When the zinc oxide ZnO (No. 216) is calculated with DFT-r2SCAN, the mean electron effective mass is 0.18 electron masses. In the lab, ZnO (P63mc) shows an electron mass of 0.27 m_e (mean value).
When löllingite (FeAs₂) is calculated with rSCAN, the mean electron effective mass is 1.58 electron masses.
When rhombohedral NaN₃ is calculated with DFT-PBEsol, the mean electron effective mass is 1.48 electron masses.
We ran rSCAN on Ca2SeS (P4/mmm) and found that its mean electron effective mass is 0.40 electron masses.